{"compound": "V3O4", "space_group": "I4132", "system": "element: Li", "method": "r2SCAN", "average binding energy Eb of Li inserted into the lattice voids [eV]": 1.78, "average open-circuit voltage (OCV) for Li insertion [V]": 1.78, "volume increase of the Li-filled structure relative to the unfilled host [%]": 1.8, "inserted Li per f.u.": 0.75, "energy above competing phases after full Li insertion [meV/atom]": 28}
{"compound": "spinel LiV2O4", "system": "element: Li", "method": "r2SCAN", "average binding energy Eb of Li inserted into the lattice voids [eV]": 2.06, "average open-circuit voltage (OCV) for Li insertion [V]": 2.06, "volume increase of the Li-filled structure relative to the unfilled host [%]": 0.5, "energy above competing phases after full Li insertion [meV/atom]": 38, "maximum strain on full Li insertion [%]": 0.20}